{"formula": "ZnInVF6", "sg": "No. 5", "case": "(001)-oriented surface, top layer half a layer of In, then 3 F, from the bulk band edges", "xc": "hybrid DFT (HSE06)", "EA [eV]": 3.24}
{"formula": "Ag2CuPS4", "sg": "I-4", "case": "(001) surface, ending in Cu (out of AgCu) over 2 S, from the bulk band edges", "xc": "hybrid DFT (HSE06)", "EA [eV]": 3.50}
{"formula": "Ga4SnO8", "sg": "No. 12", "case": "(20-1)-oriented surface, top layer O, then Ga, from the bulk band edges", "xc": "hybrid DFT (HSE06)", "EA [eV]": 5.84}
{"formula": "LiPdGaF6", "sg": "No. 163", "case": "(10-10)-oriented surface, top layer LiF2 (out of LiGaF4), then GaF2 (out of LiGaF4) and Pd2F4, from the bulk band edges", "xc": "hybrid DFT (HSE06)", "EA [eV]": 4.83}
{"formula": "Pb2ZrTiO6", "sg": "No. 99", "case": "(110)-oriented surface, top layer Pb2O2, then ZrTiO4, from the bulk band edges", "xc": "DFT (r2SCAN)", "EA [eV]": 2.31}
{"formula": "Na2CuAs", "sg": "No. 63", "case": "(110)-oriented surface, top layer Na, then As, from the bulk band edges", "xc": "DFT (r2SCAN)", "EA [eV]": 1.97}
{"formula": "ZnPdPt2O6", "sg": "No. 65", "case": "(010)-oriented surface, top layer half a layer of ZnPd, then 2 O, from the bulk band edges", "xc": "DFT (r2SCAN)", "EA [eV]": 2.79}
{"formula": "MgAl2Te4", "sg": "No. 82", "case": "(100)-oriented surface, top layer Te, then half a layer of Te and MgAl2, from the bulk band edges", "xc": "hybrid DFT (HSE06)", "EA [eV]": 3.76}
{"formula": "Hg2ZnS3", "sg": "No. 36", "case": "(010)-oriented surface, top layer S, then Hg2ZnS2, from the bulk band edges", "xc": "DFT (r2SCAN)", "EA [eV]": 5.33}
{"formula": "Ti3SnO8", "sg": "P2", "case": "(100) surface, ending in 2 O over 2 Ti, from the bulk band edges", "xc": "DFT (r2SCAN)", "EA [eV]": 5.33}
{"formula": "AlN", "sg": "No. 136", "case": "(110)-oriented surface, top layer half a layer of Al2N2, then AlN, from the bulk band edges", "experimental value": "AlN (phase not stated): electron affinity 1.9 eV (clean surface, approximate)", "xc": "DFT (r2SCAN)", "EA [eV]": 1.66}
{"formula": "MnP4", "sg": "Cc", "case": "(110) surface, ending in P over P, P, P and MnP2, from the bulk band edges", "xc": "DFT (r2SCAN)", "EA [eV]": 4.50}